Computed values

RPBE ΔSCF on r2SCAN+rVV10 geometries run on Ru(0001) with one hcp-bound O atom per four top-layer Ru atoms (2×2 periodicity), Si atom (bonded to 4 C) of intact adsorbed SiMe4, 0.99 nm⁻² coverage (remark: its lab check passed, but had no case like this; the hole is probably overscreened in this small cell) finished: Si 2p3/2 binding energy (referenced to the Fermi level, calibrated to one measured line) = 100.05 eV
CCSD(T)//ωB97X-D3(BJ) run on gas-phase dissociative ionization e⁻ + GeMe2F2 → GeMe2F⁺ + F + 2 e⁻ (remark: not checked against measurements) finished: thermochemical threshold at 0 K = 12.86 eV
r2SCAN+rVV10 run on BuSH adsorbed on amorphous Si3N4 with 4.3 NH2 and 4.3 NH per nm², undissociated, 0.86 molecules/nm² (remark: one small patch, and a learned potential made the glass; the surface is metastable, as it has a lower form) finished: distortion energy of the surface on adsorption = 0.03 eV, ΔE_def of the adsorbate = 0.02 eV, interaction energy of the deformed adsorbate and surface = -0.81 eV, dispersion component of the adsorption energy from the nonlocal correlation functional = -0.37 eV
harmonic transition-state theory on RPBE//rev-vdW-DF2 run on CH3CH2CH2CH3* dissociation to CH3CH2CH2CH2* + H* at the (111) surface of nickel finished: lg(k_rev/s⁻¹) at 300 °C, site-normalised, unit coverages = 9.6, log10 γ at 300 °C, γ = reaction probability per gas-surface collision = -14.5
optB88-vdW//rev-vdW-DF2 run on SiH4(ads) on NiSi(111) (Ni/Si-terminated, precovered with Cp at 1.9 × 10¹⁴ cm⁻²), surface cell area 1.54 nm² (remark: the same calculation in rev-vdW-DF2 missed its lab check on clean surfaces; the clean surface's cell may differ in width) finished: ΔΔE_ads vs. clean surface (positive = weaker binding) = -0.08 eV
optB88-vdW//rev-vdW-DF2 run on the reaction Al(CH3CH(CH2)CH3)* + H* → Al* + CH3CH(CH3)CH3* on Al-terminated Al3Ta(110) (remark: this method puts whole depositions too far uphill) finished: ΔrE for separately adsorbed species = -0.65 eV
one-shot HSE06 on r2SCAN+rVV10 orbitals and geometries run on vacuum-separated HfO2 (100) slab containing 8 cation planes and constructed from the tetragonal structure (space group P42/nmc), reference cell for hkl: 3.6 × 3.6 × 5.2 Å, adsorbate loading per face: 3 HF per 37 Å² (remark: not checked against measurements; it may have no barrier to the lower form; rough, as the bare film leaves this phase; only metastable) finished: ΔE per adsorbed HF with respect to the clean film (negative when adsorption is favored) = -1.463 eV
HSE06 ΔSCF on r2SCAN geometries run on a-InZnO (In:Zn = 1:3), Zn atom (neighbours O at 1.91, 2.00, 2.07 and 2.41 Å; H at 1.65 Å; nearest metal Zn at 2.86 Å; 1.65 Å from the defect) at an O vacancy holding one H (charge -1; as H on metal; the missing O was bonded to 4 Zn; nearest metals Zn at 1.3 Å, Zn at 1.7 Å, Zn at 1.7 Å, Zn at 2.8 Å and In at 3.3 Å) (remark: not checked against measurements; a learned potential made the glass; it may ionize in a larger cell; metals trap two of the electrons, and in HSE06 such forms are almost never as stable as charge +1; includes a lasting rearrangement of the glass; without the cell's charged background, about 0.2 eV higher per unit of positive charge) finished: Zn 2p chemical shift in binding energy, referenced to the average of all Zn sites in the defect-free film = -0.30 eV
DFT-PBEsol run on zinc blende AlAs [F-43m], H hopping between interstitial positions, path: the lowest for long-range travel, charge -1 (remark: not checked against measurements) finished: activation barrier for hopping = 1.19 eV, pressure derivative of the migration barrier, dE_m/dP = 2.0 Å³, rate of change of the diffusion barrier with equibiaxial tensile strain in the (001) plane, lowest value over orientations = -103 meV/%, dE_m/dε for in-plane biaxial strain, (001) plane (ε > 0 in tension, max. over orientations) = 38 meV/%, (∂Em/∂ε)_min over orientations, uniaxial stress along [110], tension positive = -118 meV/%, largest (most positive) strain coefficient of the migration energy among orientations, under uniaxial tension along [110] = 19 meV/%
CCSD(T)//ωB97X-D3(BJ) run on gaseous cyclopentanone finished: vertical ionization potential = 9.42 eV, adiabatic IE = 9.25 eV
rev-vdW-DF2//r2SCAN+rVV10 run on MeCN adsorbed on α-cristobalite SiO2(101) with 4.9 single silanols per nm², coverage 0.61 per nm², intact (remark: the same calculation in r2SCAN+rVV10 missed its lab check) finished: adsorption energy E_ads (negative = exothermic) = -0.64 eV
a collision-limit estimate on ωB97M-V//PBE0-D3(BJ) with Lindemann falloff run on gas-phase reaction CH3CH2CH2CH3 → CH3CH2CH2 + CH3 (remark: not checked against measurements) finished: log10 of the upper limit to the rate constant in s⁻¹ at 300 °C in 100 Pa of N2 = -14.5